First-principles data

Within an estimate of Eu²⁺'s light (r2SCAN+U ΔSCF and a learned potential's force constants), cubic BaF2 is found to have an estimated Stokes shift of Eu²⁺ of 0.23 eV and an estimated width of Eu²⁺'s emission band at 300 K of 191 meV.